DFT results

With r2SCAN, we obtain for a Zn atom (bonded to 4 O; 2.54 Å from the defect) at interstitial H (charge -1; as a hydroxyl; nearest metals Zn at 2.3 Å, Zn at 2.4 Å, Zn at 2.4 Å, Zn at 2.5 Å and In at 2.8 Å) in a-InZnO (In:Zn = 1:5) (remark: such values missed their lab check; a learned potential made the glass; it may ionize in a larger cell; metals trap two of the electrons, and in HSE06 such forms are almost never as stable as charge +1; the sign means little, as η is near 1) a ⁶⁷Zn quadrupole coupling C_Q (eQV_zz/h) of -17.8 MHz and an EFG asymmetry parameter η of 0.97.

Calculations on the Al-P pair (Al on Cu's site and P on Cu's site) in Cu (Fm-3m) (108-site supercell) with PBEsol on rescaled r2SCAN geometries (remark: the same calculation in r2SCAN missed its lab check on indium's pairs in Cu and Ag; may not be converged with the k-mesh) yield a binding energy (most stable structure identified, positive for attraction and negative for repulsion) of -0.007 eV.

With r2SCAN, we obtain for H at the Σ11 (113)[1-10] symmetric tilt grain boundary in fcc Rh (one solute atom per 0.84 nm²) (remark: not checked against measurements) an energy to move an interstitial solute from bulk Rh to the free surface, solute as found on cleavage (negative if bound) of -0.91 eV.

Calculations on an extra rhodium atom in fluorosilicate glass (SiOF) with F content of 7% (q = -1, midgap Fermi level, mean over the most stable site in each supercell) with HSE06 on r2SCAN geometries (remark: not checked against measurements; the glass is a bond-switching model) yield a formation energy with μ_Rh set to the energy of an isolated Rh atom of 1.28 eV.

Calculations on the aqueous conversion of [CoI(H2O)5]⁺ (octahedral, quartet) to [CoI(H2O)4]⁺ (trigonal bipyramidal, quartet) (water in the balanced reaction taken as liquid) with PBE0-D3(BJ)/SMD//B3LYP-D4 with no outer waters (remark: not checked against measurements) yield a standard Gibbs energy change (ΔG°, 25 °C) of 9.4 kJ/mol.

With PBEsol on HSE06 geometries, we obtain for a defect pair of a vacancy on the In sublattice and an interstitial H atom in monoclinic InGaZnO4 (P2/m) (Ga and Zn ordered in rows, charge -1, spin 1/2, on the In site with 6 O at a mean 2.19 Å, about Cs symmetry, nucleus: In with 6 O at 2.10 to 2.27 Å, 2.23 Å from the atom with the most spin, mean of 2 alike) a CQ(¹¹⁵In) of 138 MHz and a Voronoi spin population of the atom of -0.004 electrons.

With r2SCAN on r2SCAN+rVV10 geometries, we obtain for a Cl atom (bonded to Hf of the surface; accepting an H bond from O) of reacted ZrCl4 (split into Cl3Zr (on Hf and O) and Cl (on Hf)) on hydroxylated monoclinic HfO2(-111), with 2.3 terminal OH and 2.3 bridging OH per nm² (coverage 0.76 per nm²) (remark: other products may be lower) a Bader atomic charge q(Cl) in the electronic ground state of -0.68 e, a net Bader charge of the core-ionized chlorine atom, core-hole charge included of 0.05 e and a gain in QTAIM electron population of the adsorbate due to the core hole (exaggerates the charge transfer) of 0.24.

With PBE0-D3(BJ)//ωB97X-D3(BJ), we obtain for the gas-phase dipolar dissociation e⁻ + HfF2(NH3) → HfF2⁻ + NH3⁺ + e⁻ (remark: not checked against measurements; the spin-orbit correction may lower a closed shell slightly too much) a thermodynamic energy threshold E_thr at 0 K of 10.04 eV.

With r2SCAN+rVV10, we obtain for the band of the antisymmetric Mo-Cl stretch of Cl bonded to Mo (mixed with the skeletal bend at Mo bonded to four Cl and N; one mode per cell) at the reacting site before the step N-MoCl4* + NH3 → N-MoCl3(NH2)* + HCl (earlier: MoCl5 binds at N-H and loses Cl as HCl; one surface proton had also moved) on β-Si3N4(0001) surface terminated with 6.0 NH2 and 6.0 NH per nm² (1.5 nm² supercell) (remark: such values missed their lab check in r2SCAN+rVV10; less sure, as it couples to atoms that were held) a vibrational frequency in the harmonic approximation of 377 cm⁻¹ and a harmonic wavenumber after deuteration (H → D) of 376 cm⁻¹.

With HSE06, we obtain for interstitial Cu in 2H-MoSe2 (P63/mmc) (remark: a lower state may be missing; this method missed its lab check) a maximum stable charge state, q_max of 1 e and a lowest stable defect charge state of 0.00 e.

Calculations on the etch step (*Ge)2GeCl2 → the surface without it + GeCl2(g) (GeCl2 leaving; once the site has reacted with 1 HCl) on Ge(100)-(2×1), with one Cl on each dimer atom (1.28 nm² cell) with HSE06-D3(BJ)//r2SCAN+rVV10 with a ωB97M-V cluster correction (remark: not checked against measurements; includes the strain of a crowded layer) yield a ΔEr for forming the adsorbed products, before they desorb of 1.39 eV.

With HISS, we obtain for interstitial molecular O2 in amorphous In-Ga-Zn-O with In:Ga:Zn of 1:2:1 (site next to a void, relaxing at q = 0 to triplet O2 with one O–Zn bond of 2.32 Å and no metal bond on the other O) (remark: a learned potential made the glass; not checked against measurements, and a related check on crystals missed; one site in one model) an Ec − ε(-2/0) of 1.18 eV, an Ec − ε(-1/0) of 1.51 eV and an Ec − ε(-2/-1) of 0.85 eV.

With r2SCAN with HSE06 band edges, we obtain for a Be dopant on a Zr site in monoclinic ZrO2 (remark: the host's gap may be too narrow; the carriers probably lie mostly on the host's atoms) an ε(+1/+2) − Ev of 0.81 eV and an Ec − ε(+1/+2) of 4.39 eV.

With r2SCAN, we obtain for a defect pair of an Al dopant on a Hf site and an interstitial H atom in monoclinic HfZrO4 (Pc) (polar orthorhombic phase, Hf and Zr in alternate (001) planes, charge 0, C1 symmetry, atom: the defect's H, with 1 O, 1 Zr and 1 Hf as neighbours) a largest eigenvalue of the on-site force-constant matrix (all other atoms held fixed) of 42.6 eV/Å², an intermediate principal value of the onsite force-constant tensor Φii (all other atoms clamped) of 4.20 eV/Å², a smallest eigenvalue of the on-site force-constant matrix with all other atoms held fixed of 1.33 eV/Å² and a harmonic zero-point energy difference (H minus D) of 89 meV.

Calculations on an O atom (bonded to 2 In and 2 Zn; 3.78 Å from the defect) at an O vacancy (charge +2; the missing O was bonded to 3 In; nearest metals In at 2.5 Å, In at 2.5 Å, In at 2.5 Å, In at 3.3 Å and Zn at 3.4 Å) in a-In–Ga–Zn–O with cation ratio In:Ga:Zn = 2:1:2 with HSE06 on r2SCAN geometries (remark: such values missed their lab check; a learned potential made the glass; includes a lasting rearrangement of the glass) yield a C_Q(¹⁷O) of 4.31 MHz.

With r2SCAN+rVV10, we obtain for tetragonal (P42/nmc) ZrO2 doped with Ge on 3.12% of the cation sites, plus uncompensated vacancies on 3.12% of the O sites (zero pressure, one Zr31GeO62 SQS) an effective number of nearest neighbors of Ge of 2.3, an average bond length of Ge of 2.057 Å, an effective number of nearest neighbors of Zr of 6.5, an average bond length of Zr of 2.147 Å, an effective number of nearest neighbors of O of 3.3 and an average bond length of O of 2.148 Å.